Computed values

Q: What does rev-vdW-DF2 give for the reaction CH2C(O)CHCCHC* + O* → CHC(O)CHCCHC* + OH* on Ru(0001)?
A: The C-H separation at the saddle point for the dissociating bond is 1.57 Å, the length of the forming H-O bond in the transition state is 1.26 Å, the imaginary frequency of the transition state (magnitude, rigid slab) is 1570 cm^-1, the net Bader charge of the adsorbate at the transition state is -2.12 e and the ΔE_ZPE‡ for the forward reaction is -0.18 eV.

Task: estimate the rev-vdW-DF2 result for the reaction MoO2(acac)2* → MoO2(CH3C(O)CC(CH3)O)(acac)* + H* on Mo(110) precovered with 9.1 H per nm² (1.75 nm² cell, acac: acetylacetonate).
Answer: C-H separation at the saddle point for the dissociating bond 1.57 Å, imaginary frequency of the transition state (magnitude, rigid slab) 1112 cm^-1, net Bader charge of the adsorbate at the transition state -2.73 e and ΔE_ZPE‡ for the forward reaction -0.19 eV

Q: What does rev-vdW-DF2 give for *CHCHCC(C)O + *O → *CCHCC(C)O + *OH on Ir(211)?
A: The C-H separation at the saddle point for the dissociating bond is 1.33 Å, the length of the forming H-O bond in the transition state is 1.35 Å, the imaginary frequency of the transition state (magnitude, rigid slab) is 1505 cm^-1, the net Bader charge of the adsorbate at the transition state is -1.47 e and the ΔE_ZPE‡ for the forward reaction is -0.15 eV.